Computed values

[Bi(H2PO4)(OH)(H2O)4]⁺(aq), pentagonal pyramidal, singlet, ligand bound by 1 phosphoryl O, protonated at phosphoryl O ×2; ligand, in any protonation state: phosphate by ωB97M-V/SMD//B3LYP-D4 with no outer waters -> Wiberg bond order from Bi to the ligand's phosphoryl O 0.37, WBI of the Bi–O(hydroxide) bond 0.66, smallest Wiberg bond order among the Bi–OH2 bonds 0.18, highest Wiberg bond index (WBI) between Bi and a coordinated water molecule 0.25